We ran r²SCAN+rVV10 on v_{Se}^0 (site 1 of 2) in Cd5ZnSe2Te4 [P3m1, trigonal] (vs. pure elements, 48 atoms/cell) and found that its formation energy is 3.0 eV.

We ran DFT (PBEsol) on v_{Ge}^0 in Mg2AgGeTe4 [I-42m, tetragonal] (vs. pure elements, 32 atoms/cell) and found that its formation energy is 0.5 eV.

When Pt_{Si}^0 in PtGaSi [P4/nmm, tetragonal] (vs. pure elements, 24 atoms/cell) is calculated with AM05 (remark: doubtful: it includes the strain energy of another functional's geometry), the formation energy is 1.2 eV.

We ran SevenNet-0 (machine-learned potential) on v_{Ir}^0 in Ti2FeIr [Fm-3m, cubic] (vs. pure elements, 32 atoms/cell) and found that its formation energy is 2.5 eV.

We ran HSE06 hybrid DFT on a neutral H interstitial in HfSnSi2O8 [Cmmm] (48-atom cell, from the pure elements) (remark: doubtful: it includes the strain energy of another functional's geometry) and found that its formation energy is 2.7 eV.

We ran MS1 on a neutral Ni-on-Ga antisite (4-fold site) in La2Ni4InGa3 [P-4m2] (30-atom cell, from the pure elements) (remark: doubtful: it includes the strain energy of another functional's geometry) and found that its formation energy is 1.4 eV.

We ran SOGGA on H_{i}^0 in Y5S6 [C2/m, monoclinic] (supercell of 33 atoms, under sulfur-rich conditions) (remark: doubtful: it includes the strain energy of another functional's geometry) and found that its formation energy is 0.2 eV.

When v_{Te}^0 (next to 3 Ga) in Ga2AlTe3 [C2/m, monoclinic] (vs. pure elements, 36 atoms/cell) is calculated with r²SCAN+D4 (remark: doubtful: it includes the strain energy of another functional's geometry), the formation energy is 2.7 eV.

We ran PET-OMAD-S (machine-learned potential) on a neutral Sb-on-Sc antisite (13-fold site) in Sc4CoSb [C2/c] (24-atom cell, from the pure elements) and found that its formation energy is -1.5 eV.

When Ge_{P}^0 in BaGeP2 [I-42d, tetragonal] (vs. pure elements, 32 atoms/cell) is calculated with SOGGA (remark: doubtful: it includes the strain energy of another functional's geometry), the formation energy is 1.1 eV.

When v_{W}^0 in Ti3WAl2 [P4/mmm, tetragonal] (vs. pure elements, 24 atoms/cell) is calculated with r²SCAN+D3(BJ)-ATM, the formation energy is 2.6 eV.

When v_{Sc}^0 (13-fold site) in MgSc3Au2 [P4/mmm, tetragonal] (vs. pure elements, 54 atoms/cell) is calculated with SevenNet-0 (machine-learned potential), the formation energy is 1.4 eV.

When v_{Sc}^0 in CaScSb [P4/nmm, tetragonal] (vs. pure elements, 24 atoms/cell) is calculated with HSE06 hybrid DFT (remark: doubtful: it includes the strain energy of another functional's geometry), the formation energy is 1.2 eV.

When a neutral Al vacancy in YAu8Al4 [P-1] (26-atom cell, from the pure elements) is calculated with r2SCAN meta-GGA, the formation energy is 1.2 eV.

We ran r2SCAN meta-GGA on a neutral Ga-on-Al antisite (13-fold site) in RuGa2Al6 [P31m] (27-atom cell, from the pure elements) and found that its formation energy is 0.2 eV.

We ran r²SCAN+D3(BJ)-ATM on a neutral Cd vacancy (site 5 of 7) in Cd7SnS2Se6 [P1] (32-atom cell, from the pure elements) (remark: doubtful: it includes the strain energy of another functional's geometry) and found that its formation energy is 1.6 eV.

When Ir_{Pt}^0 (next to 2 Ir and 10 Pt) in IrPt7 [Fm-3m, cubic] (supercell of 32 atoms, under platinum-rich conditions) is calculated with OFR2 (remark: doubtful: it includes the strain energy of another functional's geometry), the formation energy is -0.2 eV.

When a neutral As vacancy (site 3 of 4) in GaAl5As4Sb2 [P3m1] (48-atom cell, from the pure elements) is calculated with SCAN+rVV10 (remark: doubtful: it includes the strain energy of another functional's geometry), the formation energy is 4.3 eV.

We ran r²SCAN+SOC on Y_{i}^0 in YScCSe [P63mc, hexagonal] (vs. pure elements, 32 atoms/cell) (remark: doubtful: it includes the strain energy of another functional's geometry) and found that its formation energy is 5.4 eV.

When Li_{i}^0 in Ba3Ti2MnO9 [P-3m1, trigonal] (vs. pure elements, 45 atoms/cell) is calculated with DFT (PBEsol), the formation energy is 0.3 eV.

When He_{i}^0 in MgY2Rh [P4/mmm, tetragonal] (vs. pure elements, 32 atoms/cell) is calculated with r2SCAN meta-GGA, the formation energy is 1.8 eV.

When v_{In}^0 (site 1 of 2) in ScInN2 [Pmmm, orthorhombic] (vs. pure elements, 24 atoms/cell) is calculated with DFT-LDA (remark: doubtful: it includes the strain energy of another functional's geometry), the formation energy is 4.8 eV.

When a neutral Ge-on-Pd antisite in Sc3Mn2PdGe3 [Amm2] (36-atom cell, from the pure elements) is calculated with PET-OMat-S (machine-learned potential) (remark: not the ground state), the formation energy is 1.3 eV.

We ran optB88-vdW on v_{Pt}^0 in LaRh2PtB [P4/mmm, tetragonal] (vs. pure elements, 30 atoms/cell) (remark: doubtful: it includes the strain energy of another functional's geometry) and found that its formation energy is 0.9 eV.